Computed values

NiRu$_{4}$ (Immm), (0 1 0) slab, 3.7-Å-thick slab; r²SCAN; surface energy 3.03 J/m2
AgCoY$_{2}$ (P4/mmm); BEEF-vdW; mean density of states in a window of roughly ±0.4 eV centred on E$_{F}$ 0.718 states/eV per atom; electron spin polarization in an energy window around E$_{F}$ 1.25 %; maximum local spin moment 0.920 Bohr magnetons
Al3NP2 (P63mc), neutral Al vacancy (next to 4 P), 48-atom cell; PBEsol+D3 (remark: doubtful); net spin magnetic moment per cell 0.193 Bohr magnetons; maximum local spin moment 0.050 Bohr magnetons
TaZr$_{3}$S$_{8}$ (R$\bar{3}$m), bismuth substituting for tantalum, 1/4 substitution; LDA; mean density of states in a window of roughly ±0.4 eV centred on E$_{F}$ 0.265 states/eV per atom
IrKS$_{2}$ (R$\bar{3}$m); MACE-MPA-0 (machine-learned potential); ΔE$_{f}$ -0.69 eV/atom
GaCoV$_{3}$Se$_{8}$ (R3m); MS-PBEl (remark: doubtful: the average over energy may be far from the value at the Fermi level itself, and can even change the other way); mean density of states in a window of roughly ±0.4 eV centred on E$_{F}$ 0.321 states/eV per atom; electron spin polarization in an energy window around E$_{F}$ 47.12 %
ZnRu$_{4}$Ti$_{5}$ (P4/mmm), (1 0 1) slab, 9.0-Å-thick slab; r2SCAN+rVV10 (remark: doubtful: it includes the strain energy of another functional's geometry); surface energy 3.15 J/m2
SiSTe (P2$_{1}$/c); r2SCAN+D3(BJ); ΔE$_{f}$ -0.42 eV/atom